First-principles data

We ran optB88-vdW on the (110) surface plane of platinum digermanide (PtGe2) (space group Fm-3m) (10.6 Å film) and found that its calculated energy gap is 0.00 eV. In experiments on bulk PtGe2 (Pnnm), the band gap is 0 eV (metallic, no gap).

When the (010) surface of Y6C2PS3 (space group C2/m) (11.3 Å film) is calculated with HSE12, the calculated energy gap is 0.00 eV.